Relaxed structures from a DFT study of SiCl4 adsorbed on Si-terminated Mo3Si(110) precovered with 7.4 Cl per nm²

They can include metastable forms and reference structures, such as a clean host or a free molecule. Learned potentials proposed many of the starting structures, and made any amorphous part.

A slab (Cl14Mo48Si25), relaxed in rev-vdW-DF2 with the first 32 atoms held:
87
Lattice="11.9807 0 0 -3.9936 11.2955 0 0 0 27.5" pbc="T T F"
Si 5.99 0 6
Si 9.984 1.412 6
Si 1.997 2.824 6
Si 5.99 4.236 6
Si -1.997 5.648 6
Si 1.997 7.06 6
Si 5.99 8.472 6
Si -1.997 9.884 6
Mo 0.499 0.706 6.865
Mo 3.494 0.706 6.865
Mo -0.499 3.53 6.865
Mo 8.486 3.53 6.865
Mo 4.493 6.354 6.865
Mo 7.488 6.354 6.865
Mo 0.499 9.178 6.865
Mo 3.494 9.178 6.865
Mo 7.987 0.706 7.729
Mo 5.99 2.118 7.729
Mo 3.994 3.53 7.729
Mo 1.997 4.942 7.729
Mo 0 6.354 7.729
Mo -1.997 7.766 7.729
Mo 7.987 9.178 7.729
Mo 5.99 10.589 7.729
Mo 1.498 2.118 8.594
Mo 10.483 2.118 8.594
Mo 6.489 4.942 8.594
Mo 9.485 4.942 8.594
Mo 2.496 7.766 8.594
Mo 5.491 7.766 8.594
Mo -1.498 10.589 8.594
Mo 1.498 10.589 8.594
Si 3.989 1.418 9.427
Si 7.968 2.839 9.432
Si 0.02 4.221 9.43
Si 3.998 5.641 9.426
Si 7.984 7.071 9.418
Si -3.99 11.285 9.418
Si -0.01 8.461 9.453
Si 4.004 9.895 9.451
Mo 9.438 0.642 10.332
Mo 6.533 0.79 10.323
Mo 1.452 6.268 10.326
Mo -1.451 6.419 10.333
Mo -2.53 9.098 10.325
Mo 6.524 9.259 10.322
Mo 5.39 3.438 10.383
Mo 2.598 3.621 10.383
Mo 2.002 0.71 11.109
Mo -0.038 2.094 11.087
Mo 9.984 3.531 11.131
Mo 8.025 4.965 11.087
Mo 5.987 6.35 11.107
Mo 1.997 9.18 11.074
Mo 3.992 7.765 11.155
Mo 0.004 10.592 11.162
Mo 7.631 2.247 12.02
Mo 0.349 4.804 12.019
Mo 8.405 7.589 12.036
Mo 7.569 10.77 12.035
Mo -0.467 7.878 12.121
Mo 4.46 10.479 12.121
Mo 4.291 1.848 12.244
Mo 3.703 5.214 12.24
Si 1.92 2.79 12.652
Si 6.069 4.269 12.653
Si 1.978 7.089 12.662
Si 5.997 8.54 12.709
Si -2.007 9.814 12.717
Si 2.026 11.27 12.675
Si 9.963 1.382 12.856
Si -1.98 5.678 12.857
Cl 7.033 3.351 14.356
Cl 0.96 3.718 14.354
Cl 7.154 7.695 14.379
Cl -3.194 10.666 14.37
Cl 0.89 7.622 14.455
Cl 3.106 10.701 14.476
Cl 4.165 1.787 14.6
Cl 3.818 5.307 14.596
Cl 10.153 1.675 14.935
Cl 9.822 5.398 14.939
Cl -0.293 10.192 16.664
Cl 9.019 8.368 17.431
Cl 0.083 7.132 17.931
Si -1.052 8.822 17.971
Cl -1.039 9.608 19.847

A slab (Cl14Mo48Si25), relaxed in rev-vdW-DF2 with the first 32 atoms held:
87
Lattice="11.9807 0 0 -3.9936 11.2955 0 0 0 27.5" pbc="T T F"
Si 5.99 0 6
Si 9.984 1.412 6
Si 1.997 2.824 6
Si 5.99 4.236 6
Si -1.997 5.648 6
Si 1.997 7.06 6
Si 5.99 8.472 6
Si -1.997 9.884 6
Mo 0.499 0.706 6.865
Mo 3.494 0.706 6.865
Mo -0.499 3.53 6.865
Mo 8.486 3.53 6.865
Mo 4.493 6.354 6.865
Mo 7.488 6.354 6.865
Mo 0.499 9.178 6.865
Mo 3.494 9.178 6.865
Mo 7.987 0.706 7.729
Mo 5.99 2.118 7.729
Mo 3.994 3.53 7.729
Mo 1.997 4.942 7.729
Mo 0 6.354 7.729
Mo -1.997 7.766 7.729
Mo 7.987 9.178 7.729
Mo 5.99 10.589 7.729
Mo 1.498 2.118 8.594
Mo 10.483 2.118 8.594
Mo 6.489 4.942 8.594
Mo 9.485 4.942 8.594
Mo 2.496 7.766 8.594
Mo 5.491 7.766 8.594
Mo -1.498 10.589 8.594
Mo 1.498 10.589 8.594
Si 3.99 1.418 9.426
Si 7.967 2.839 9.43
Si 0.02 4.221 9.431
Si 3.998 5.641 9.427
Si 7.984 7.07 9.418
Si -3.991 11.284 9.418
Si -0.011 8.46 9.451
Si 4.003 9.894 9.453
Mo 9.439 0.641 10.333
Mo 6.535 0.791 10.326
Mo 1.454 6.27 10.323
Mo -1.451 6.418 10.332
Mo -2.53 9.096 10.322
Mo 6.523 9.258 10.325
Mo 5.389 3.438 10.383
Mo 2.597 3.621 10.383
Mo 2 0.71 11.107
Mo -0.038 2.094 11.086
Mo 9.984 3.529 11.131
Mo 8.025 4.966 11.087
Mo 5.985 6.35 11.109
Mo 1.996 9.175 11.074
Mo 3.989 7.763 11.162
Mo 0.002 10.59 11.155
Mo 7.638 2.256 12.019
Mo 0.355 4.813 12.019
Mo 8.405 7.586 12.035
Mo 7.569 10.766 12.037
Mo -0.467 7.877 12.121
Mo 4.46 10.478 12.121
Mo 4.285 1.845 12.24
Mo 3.696 5.211 12.244
Si 1.918 2.79 12.653
Si 6.067 4.27 12.652
Si 1.968 7.086 12.675
Si 6.001 8.541 12.717
Si -2.004 9.815 12.709
Si 2.016 11.266 12.662
Si 9.967 1.382 12.857
Si -1.976 5.678 12.856
Cl 7.027 3.341 14.354
Cl 0.953 3.708 14.355
Cl 7.187 7.689 14.371
Cl -3.161 10.66 14.38
Cl 0.887 7.653 14.476
Cl 3.105 10.734 14.454
Cl 4.169 1.751 14.596
Cl 3.82 5.267 14.599
Cl 10.145 1.664 14.938
Cl 9.814 5.385 14.935
Cl 4.268 8.137 16.645
Cl 6.899 10.018 17.402
Cl 3.831 11.176 17.943
Si 5.006 9.514 17.957
Cl 5.03 8.712 19.826

A slab (Cl14Mo48Si25), relaxed in rev-vdW-DF2 with the first 32 atoms held:
87
Lattice="11.9807 0 0 -3.9936 11.2955 0 0 0 27.5" pbc="T T F"
Si 5.99 0 6
Si 9.984 1.412 6
Si 1.997 2.824 6
Si 5.99 4.236 6
Si -1.997 5.648 6
Si 1.997 7.06 6
Si 5.99 8.472 6
Si -1.997 9.884 6
Mo 0.499 0.706 6.865
Mo 3.494 0.706 6.865
Mo -0.499 3.53 6.865
Mo 8.486 3.53 6.865
Mo 4.493 6.354 6.865
Mo 7.488 6.354 6.865
Mo 0.499 9.178 6.865
Mo 3.494 9.178 6.865
Mo 7.987 0.706 7.729
Mo 5.99 2.118 7.729
Mo 3.994 3.53 7.729
Mo 1.997 4.942 7.729
Mo 0 6.354 7.729
Mo -1.997 7.766 7.729
Mo 7.987 9.178 7.729
Mo 5.99 10.589 7.729
Mo 1.498 2.118 8.594
Mo 10.483 2.118 8.594
Mo 6.489 4.942 8.594
Mo 9.485 4.942 8.594
Mo 2.496 7.766 8.594
Mo 5.491 7.766 8.594
Mo -1.498 10.589 8.594
Mo 1.498 10.589 8.594
Si 3.989 1.419 9.427
Si 7.967 2.839 9.432
Si 0.02 4.22 9.432
Si 3.998 5.641 9.427
Si 7.984 7.07 9.417
Si -3.99 11.286 9.417
Si -0.01 8.461 9.453
Si 4.003 9.894 9.453
Mo 9.438 0.642 10.332
Mo 6.533 0.79 10.324
Mo 1.454 6.27 10.323
Mo -1.451 6.418 10.332
Mo -2.53 9.097 10.323
Mo 6.524 9.259 10.322
Mo 5.389 3.438 10.385
Mo 2.598 3.622 10.384
Mo 2.002 0.711 11.106
Mo -0.038 2.094 11.087
Mo 9.983 3.529 11.131
Mo 8.025 4.965 11.086
Mo 5.985 6.35 11.107
Mo 1.996 9.177 11.077
Mo 3.988 7.763 11.159
Mo 0.005 10.592 11.159
Mo 7.633 2.248 12.02
Mo 0.356 4.813 12.019
Mo 8.405 7.585 12.033
Mo 7.57 10.771 12.032
Mo -0.469 7.876 12.123
Mo 4.461 10.478 12.122
Mo 4.288 1.842 12.245
Mo 3.698 5.218 12.246
Si 1.919 2.79 12.652
Si 6.069 4.271 12.652
Si 1.966 7.087 12.675
Si 5.999 8.541 12.707
Si -2.005 9.816 12.71
Si 2.026 11.267 12.674
Si 9.964 1.382 12.857
Si -1.978 5.675 12.855
Cl 7.022 3.347 14.357
Cl 0.963 3.713 14.356
Cl 7.175 7.688 14.364
Cl -3.183 10.672 14.361
Cl 0.873 7.646 14.475
Cl 3.116 10.707 14.473
Cl 4.158 1.761 14.6
Cl 3.832 5.297 14.601
Cl 10.153 1.664 14.94
Cl 9.811 5.365 14.929
Cl -1.96 8.525 17.029
Cl 6.992 9.856 17.441
Cl 7.435 6.577 17.799
Si 8.277 8.409 18.081
Cl 8.668 8.681 20.058

A slab (Cl14Mo48Si25), relaxed in rev-vdW-DF2 with the first 32 atoms held:
87
Lattice="11.9807 0 0 -3.9936 11.2955 0 0 0 27.5" pbc="T T F"
Si 5.99 0 6
Si 9.984 1.412 6
Si 1.997 2.824 6
Si 5.99 4.236 6
Si -1.997 5.648 6
Si 1.997 7.06 6
Si 5.99 8.472 6
Si -1.997 9.884 6
Mo 0.499 0.706 6.865
Mo 3.494 0.706 6.865
Mo -0.499 3.53 6.865
Mo 8.486 3.53 6.865
Mo 4.493 6.354 6.865
Mo 7.488 6.354 6.865
Mo 0.499 9.178 6.865
Mo 3.494 9.178 6.865
Mo 7.987 0.706 7.729
Mo 5.99 2.118 7.729
Mo 3.994 3.53 7.729
Mo 1.997 4.942 7.729
Mo 0 6.354 7.729
Mo -1.997 7.766 7.729
Mo 7.987 9.178 7.729
Mo 5.99 10.589 7.729
Mo 1.498 2.118 8.594
Mo 10.483 2.118 8.594
Mo 6.489 4.942 8.594
Mo 9.485 4.942 8.594
Mo 2.496 7.766 8.594
Mo 5.491 7.766 8.594
Mo -1.498 10.589 8.594
Mo 1.498 10.589 8.594
Si 3.99 1.418 9.426
Si 7.967 2.839 9.43
Si 0.02 4.221 9.432
Si 3.998 5.641 9.427
Si 7.984 7.07 9.418
Si -3.991 11.284 9.418
Si -0.01 8.46 9.451
Si 4.003 9.894 9.453
Mo 9.439 0.641 10.333
Mo 6.535 0.791 10.326
Mo 1.454 6.27 10.324
Mo -1.451 6.418 10.332
Mo -2.53 9.096 10.322
Mo 6.523 9.258 10.324
Mo 5.389 3.438 10.383
Mo 2.597 3.621 10.383
Mo 2 0.71 11.107
Mo -0.038 2.094 11.086
Mo 9.984 3.529 11.131
Mo 8.025 4.966 11.086
Mo 5.985 6.35 11.109
Mo 1.996 9.175 11.074
Mo 3.99 7.763 11.162
Mo 0.002 10.59 11.155
Mo 7.638 2.256 12.019
Mo 0.355 4.812 12.02
Mo 8.405 7.586 12.034
Mo 7.569 10.766 12.036
Mo -0.467 7.877 12.121
Mo 4.46 10.478 12.121
Mo 4.285 1.845 12.24
Mo 3.696 5.212 12.244
Si 1.918 2.79 12.653
Si 6.067 4.27 12.652
Si 1.968 7.086 12.675
Si 6.001 8.541 12.716
Si -2.004 9.815 12.708
Si 2.015 11.266 12.662
Si 9.967 1.381 12.857
Si -1.976 5.678 12.856
Cl 7.027 3.342 14.354
Cl 0.954 3.708 14.356
Cl 7.189 7.688 14.37
Cl -3.16 10.661 14.379
Cl 0.887 7.652 14.476
Cl 3.103 10.736 14.454
Cl 4.168 1.753 14.596
Cl 3.82 5.271 14.6
Cl 10.146 1.662 14.939
Cl 9.815 5.384 14.935
Cl 4.286 8.158 16.639
Cl 6.952 9.979 17.422
Cl 3.907 11.203 17.939
Si 5.045 9.515 17.959
Cl 5.036 8.709 19.827

A slab (Cl14Mo48Si25), relaxed in rev-vdW-DF2 with the first 32 atoms held:
87
Lattice="11.9807 0 0 -3.9936 11.2955 0 0 0 27.5" pbc="T T F"
Si 5.99 0 6
Si 9.984 1.412 6
Si 1.997 2.824 6
Si 5.99 4.236 6
Si -1.997 5.648 6
Si 1.997 7.06 6
Si 5.99 8.472 6
Si -1.997 9.884 6
Mo 0.499 0.706 6.865
Mo 3.494 0.706 6.865
Mo -0.499 3.53 6.865
Mo 8.486 3.53 6.865
Mo 4.493 6.354 6.865
Mo 7.488 6.354 6.865
Mo 0.499 9.178 6.865
Mo 3.494 9.178 6.865
Mo 7.987 0.706 7.729
Mo 5.99 2.118 7.729
Mo 3.994 3.53 7.729
Mo 1.997 4.942 7.729
Mo 0 6.354 7.729
Mo -1.997 7.766 7.729
Mo 7.987 9.178 7.729
Mo 5.99 10.589 7.729
Mo 1.498 2.118 8.594
Mo 10.483 2.118 8.594
Mo 6.489 4.942 8.594
Mo 9.485 4.942 8.594
Mo 2.496 7.766 8.594
Mo 5.491 7.766 8.594
Mo -1.498 10.589 8.594
Mo 1.498 10.589 8.594
Si 3.989 1.419 9.427
Si 7.967 2.839 9.431
Si 0.021 4.222 9.43
Si 3.998 5.641 9.427
Si 7.984 7.07 9.419
Si -3.99 11.285 9.418
Si -0.01 8.461 9.452
Si 4.004 9.894 9.452
Mo 9.438 0.641 10.331
Mo 6.534 0.79 10.324
Mo 1.453 6.27 10.325
Mo -1.451 6.418 10.333
Mo -2.53 9.097 10.323
Mo 6.524 9.258 10.322
Mo 5.389 3.439 10.384
Mo 2.598 3.622 10.384
Mo 2.001 0.709 11.108
Mo -0.037 2.095 11.085
Mo 9.984 3.531 11.129
Mo 8.025 4.966 11.087
Mo 5.986 6.351 11.108
Mo 1.997 9.177 11.075
Mo 3.99 7.764 11.159
Mo 0.004 10.591 11.16
Mo 7.633 2.249 12.018
Mo 0.353 4.81 12.02
Mo 8.405 7.589 12.037
Mo 7.57 10.766 12.034
Mo -0.468 7.878 12.122
Mo 4.46 10.476 12.12
Mo 4.288 1.844 12.243
Mo 3.699 5.217 12.244
Si 1.918 2.789 12.652
Si 6.069 4.271 12.652
Si 1.968 7.089 12.673
Si 6.001 8.54 12.713
Si -2.009 9.816 12.713
Si 2.025 11.268 12.672
Si 9.967 1.384 12.847
Si -1.979 5.678 12.858
Cl 7.024 3.345 14.355
Cl 0.963 3.717 14.355
Cl 7.16 7.697 14.385
Cl -3.172 10.661 14.383
Cl 0.881 7.647 14.472
Cl 3.125 10.706 14.463
Cl 4.151 1.767 14.599
Cl 3.829 5.295 14.598
Cl 10.165 1.69 14.918
Cl 9.81 5.382 14.937
Cl 6.363 1.445 17.485
Cl 5.043 10.776 17.707
Cl 9.318 2.758 18.251
Si 8.115 1.13 18.472
Cl 7.74 0.827 20.449
